Compound	Symmetry	Functional	Result
Ir7Rh	Fm-3m, no. 225	DFT-r2SCAN	shortest Ir–Ir distance 2.71 Å; d_NN(Rh–Ir) 2.71 Å
Fe2ICl6	C2/c, no. 15	r2SCAN+U+rVV10	d_NN(Fe–Cl) 2.14 Å; shortest I–I distance 2.96 Å
In3Zn8Ca3	Immm, no. 71	DFT-r2SCAN	shortest Zn–Zn distance 2.53 Å; d_NN(Zn–In) 2.68 Å; d_NN(Ca–Zn) 3.08 Å
CaGeO3	P-1, no. 2	DFT-r2SCAN	d_NN(Ge–O) 1.71 Å; d_NN(Ca–O) 2.25 Å
PuPaLa2N6	P21/c, no. 14	DFT-r2SCAN	d_NN(Pu–N) 2.04 Å; d_NN(Pa–N) 2.21 Å; d_NN(La–N) 2.50 Å
PdLa4	I4/m, no. 87	DFT-r2SCAN	d_NN(La–Pd) 3.15 Å
C12H8O4Pb	C2/c, no. 15	r2SCAN+rVV10	d_NN(H–C) 1.08 Å; d_NN(C–O) 1.26 Å; shortest C–C distance 1.35 Å; d_NN(Pb–O) 2.46 Å
UAc3Na3S8	R-3m, no. 166	r2SCAN+rVV10	d_NN(U–S) 2.74 Å; d_NN(Ac–S) 2.96 Å; d_NN(Na–S) 2.97 Å
S2I2O11	Pna21, no. 33	r2SCAN+rVV10	d_NN(S–O) 1.43 Å; d_NN(I–O) 1.76 Å
Al2O3	R-3	DFT-r2SCAN	d_NN(Al–O) 1.83 Å
SrLaCuSi3	Fmmm	DFT-r2SCAN	d_NN(Cu–Si) 2.33 Å; d_NN(La–Si) 3.23 Å; d_NN(Sr–Cu) 3.27 Å
ordered Cs1.5Rb0.5CdSn	Pm, no. 6	DFT-r2SCAN	d_NN(Cd–Sn) 2.77 Å; d_NN(Rb–Sn) 3.98 Å; d_NN(Cs–Rb) 4.00 Å; d_NN(Cs–Sn) 4.00 Å; shortest Cs–Cs distance 4.02 Å
MoHfC2	R3m, no. 160	DFT-r2SCAN	d_NN(Mo–C) 2.18 Å; d_NN(Hf–C) 2.23 Å
Rb6IBr2Cl3	C2/m, no. 12	r2SCAN+rVV10	d_NN(Rb–Cl) 3.24 Å; d_NN(Rb–Br) 3.42 Å; d_NN(Rb–I) 3.54 Å
Sr4Ca4Co7FeO24	Cm	r2SCAN+U	d_NN(Co–O) 1.78 Å; d_NN(Fe–O) 1.85 Å; d_NN(Ca–O) 2.43 Å; d_NN(Sr–O) 2.44 Å
Ni2NpGe2	I4/mmm, no. 139	DFT-r2SCAN	d_NN(Ni–Ge) 2.35 Å; d_NN(Np–Ge) 3.13 Å
IrPd4Zn5	P4/mmm	DFT-r2SCAN	d_NN(Ir–Zn) 2.59 Å; d_NN(Pd–Zn) 2.61 Å
CaInF3	R3m	DFT-r2SCAN	d_NN(Ca–F) 2.24 Å; d_NN(In–F) 2.37 Å
MoSc	P4/nmm, no. 129	DFT-r2SCAN	shortest Mo–Mo distance 2.67 Å; d_NN(Sc–Mo) 2.88 Å
Fe2P3Se	Pm, no. 6	DFT-r2SCAN	d_NN(Fe–P) 2.19 Å; shortest P–P distance 2.25 Å; d_NN(Fe–Se) 2.33 Å
C12H24N2O6S2V	P1, no. 1	r2SCAN+rVV10	d_NN(H–O) 0.99 Å; d_NN(N–H) 1.02 Å; d_NN(H–C) 1.09 Å; d_NN(C–O) 1.24 Å; d_NN(V–O) 1.60 Å; d_NN(C–S) 1.80 Å
ZnSc	Pnma, no. 62	DFT-r2SCAN	d_NN(Sc–Zn) 2.71 Å; shortest Zn–Zn distance 2.72 Å
Rb2NaAlO3	C2/m	DFT-r2SCAN	d_NN(Al–O) 1.74 Å; d_NN(Na–O) 2.48 Å; d_NN(Rb–O) 2.74 Å
ordered Ba0.5Ca0.5PbCl4	Pmmm, no. 47	r2SCAN+rVV10	d_NN(Ca–Cl) 2.87 Å; d_NN(Pb–Cl) 2.97 Å; d_NN(Ba–Cl) 3.09 Å